Simulation summary

Compound, Method, Remark, "Relative energy of substitutional Nb, referenced to the most stable Nb state there [eV]", E(Nb_Rh + V_Rh pair) − E(most stable Nb state there) [eV]
Nb migration in bulk fcc Rh, DFT-r2SCAN, this method missed its lab check, 0.00, 1.70